Computed values

Q: What does PBEsol give for Zr6MnIn2 (space group P-62m)?
A: The DOS within ~0.4 eV of EF is 1.068 states/eV per atom.

Q: What does LDA give for TiMo2Si2Ge4 (space group C2)?
A: The DOS within ~0.4 eV of EF is 0.397 states/eV per atom.

Q: What does PBEsol give for UOs2 (space group P63/mmc)?
A: The DOS within ~0.4 eV of EF is 1.816 states/eV per atom.

Task: estimate the HISS result for Ba2Pt3CuGe4 (space group C222).
Answer: DOS within ~0.4 eV of EF 0.369 states/eV per atom